MACE-MPA-0 (machine-learned potential) gives Ta2NbN3 in Cm, #8 (-2.4% biaxial strain in the (001) plane, other dimensions held) a strain energy Es of 39.02 meV per atom and a direction-averaged in-plane stress σip (positive for tension) of -25.55 GPa.
MACE-MPA-0 (machine-learned potential) gives TiMo3Al2C2 in P3m1 an average volume per atom of 13.3 Å³ per atom.
GFN1-xTB (tight binding) predicts that GeSi11 in Cm (+2.4% biaxial strain in the (001) plane) has a direction-averaged hole mass mh (harmonic mean) of 0.291 m₀, a strain energy Es of 11.22 meV per atom and a direction-averaged in-plane stress σip (positive for tension) of 3.275 GPa.
HSE06@PBE gives HfSnO4 in Cmmm, #65 (+1.6% biaxial strain in the (010) plane, other dimensions held) a calculated VBM–CBM gap of 3.83 eV.
PBEsol+D3(BJ) gives InHF2 in P4/mmm, #123 (-2.4% biaxial strain in the (001) plane) a direction-averaged hole mass mh (harmonic mean) of 0.548 m₀, a strain energy Es of 17.35 meV per atom and a direction-averaged in-plane stress σip (positive for tension) of -7.212 GPa.
PET-OMat-S (machine-learned potential) gives Ta2Zr3CN4 in Amm2, #38 a lowest zone-center optical phonon frequency (negative if imaginary) of 69.27 cm^-1.
PET-MAD-S 1.6 (machine-learned potential) predicts that SrAl4 in I4/mmm, #139 (+0.8% biaxial strain in the (100) plane) (remark: without LO-TO splitting) has a highest optical phonon frequency at Γ of 348 cm^-1.
r2SCAN gives Sr2HfTiO6 in P4/mmm, #123 a formation energy per atom of -3.60 eV/atom.